DFT results

GaYb in No. 221; r²SCAN; formation energy -0.6 eV atom⁻¹
GaNi₃Li₄Ge₂ in No. 160; r²SCAN; formation energy -0.3 eV atom⁻¹
GaBaNaH₆ in No. 216; r²SCAN; formation energy -0.3 eV atom⁻¹
Al₅Cu₅Ta₆Si₂ in No. 12; PBE; formation energy -0.3 eV atom⁻¹
sodium hexabromorhenate(IV) in No. 225; r2SCAN+rVV10; formation energy -0.9 eV atom⁻¹
Zn₂SrAs₂ in No. 164; r²SCAN; formation energy -0.8 eV atom⁻¹
FeGeP₂ in No. 33; r²SCAN; formation energy -0.1 eV atom⁻¹
ScLaSrO₄ in No. 39; PBE; formation energy -3.3 eV atom⁻¹